HfTi3Si4 in Pm, +2.4% biaxial strain in the (001) plane; PBE; density of states within about 0.2 eV of the Fermi energy 0.319 states/eV per atom; ΔE vs. the undeformed cell 14.48 meV per atom; mean biaxial stress (tension positive) 6.123 GPa
HfZrO4 in Pc; mBJ; conduction-band effective mass 2.04 m0
TiGeO4 in Cmmm, +0.8% (001) biaxial strain; B3LYP; theoretical energy gap 3.09 eV
Ga3Al2InN3P3 in P31m, +1.5% (11-20) biaxial strain; MS2; mean atomic volume 16.5 Å³/atom